Within DFT-PBEsol, N6NbTa4V (P-6, no. 174) is found to have a theoretical VBM–CBM gap of 0.0 eV.
Within DFT (LDA), a (0001) film of Cu3Sn (about 9 Å thick, with Rh for the outermost Sn) (remark: doubtful) is found to have an average DOS within approximately ±0.2 eV of the Fermi level of 0.354 states/eV per atom.
The point defect La_{Y} in B1 PY (substituted fraction x = 1/16) was studied in DFT-PBE (remark: doubtful: it includes the strain energy of another functional's geometry), where its substitution energy E_sub equals 0.3 eV.
An atomically thin sheet of SeTeW (P63mc, no. 186) (layer count 1) was studied in rVV10 (remark: doubtful), where its electron affinity (EA) equals 4.1 eV.
The neutral point defect V_{Se} (site 4 of 4) in Cd7HgSe6Te2 (Amm2, no. 38) (32-atom supercell, referenced to the pure elements) was studied in PET-OMAD-S (machine-learned potential), where its E_form equals 2.6 eV.
Within PET-OMat-S (machine-learned potential), FeCoPt2 (Pmmm) is found to have a Voigt–Reuss–Hill shear modulus of 130.8 GPa, an E_VRH of 235.9 GPa, a Poisson's ratio from the Hill-averaged bulk and shear moduli of -0.098, a polycrystalline P-wave velocity of 3.875 km s⁻¹, an aggregate shear-wave velocity VS of 2.859 km s⁻¹ and a ΘD (elastic) of 388.8 K.
AlCu(001) (C2/m, no. 12) (21.6 Å slab) was studied in DFT-PBE, where its average DOS within approximately ±0.2 eV of the Fermi level equals 0.308 states/eV per atom.
BrCl2Na3 (P-6m2, no. 187) was studied in MACE-MPA-0 (machine-learned potential), where its elastic constant C44 equals 2.85 GPa, its Poisson's ratio from the Hill-averaged bulk and shear moduli equals 0.331, its polycrystalline P-wave velocity equals 3.552 km s⁻¹, its aggregate shear-wave velocity VS equals 1.784 km s⁻¹ and its ΘD (elastic) equals 203.5 K.
The neutral point defect Sb_{Bi} in a sheet of BiSbTe3 (calculated in a cell of 35 atoms) was studied in HSE03, where its theoretical largest eigenvalue gap in the neighborhood of the Fermi level equals 0.970 eV and its theoretical E_gap (HOMO-LUMO) equals 0.970 eV.
Within DFT-PBE, Hg2PbSe6Zn3 (Cm, no. 8) (remark: doubtful) is found to have a harmonic average of the effective mass of holes over crystal directions of 0.608 m_0.
An atomically thin sheet of ordered GaTe0.5Se0.5 (R3m, no. 160) (layer count 1) was studied in PET-OMat-S+D3(BJ) (machine-learned potential), where its heat of formation equals -0.3 eV per atom.
Within DFT (r2SCAN), a neutral Hf vacancy (site 3 of 3) in HfZrN2 (Pm) (24-atom cell) is found to have an average DOS within approximately ±0.4 eV of the Fermi level of 0.253 states/eV per atom.
The (001) surface of pyrite-type PtP2 (Pa-3) (5.7 Å film) was studied in DFT (LDA), where its ionization potential equals 5.7 eV.
Within DFT (LDA), GaSb (I-4m2, no. 119) (remark: doubtful: it includes the strain energy of another functional's geometry) is found to have a heat of formation of 0.0 eV per atom. Experiment gives GaSb (F-43m) a formation enthalpy of -41.8 kJ/mol (298 K).
Within revPBE, hexagonal GaP(10-10) (16.8 Å slab) (remark: doubtful: it includes the strain energy of another functional's geometry) is found to have a γ_surf of 0.6 J/m^2. Experiment gives GaP (F-43m) a surface energy of 1.5 J/m² (single crystal, (110) face, indentation bend fracture).
ordered Zr0.5Ti0.5Si2(110) (F222, no. 22) (6.4 Å slab) was studied in DFT-PBEsol, where its γ_surf equals 2.2 J/m^2.